DFT results

compound  system  functional  remark  ¹¹⁵In NQCC (C_Q) [MHz]  EFG tensor asymmetry
amorphous InGaZnO4 quenched at 270 K/ps  In atom (bonded to 5 O at 2.04 to 2.25 Å), undefected host, quenched structure no. 3  r2SCAN  such values missed their lab check, which had only other elements; a learned potential made the glass  -214  0.45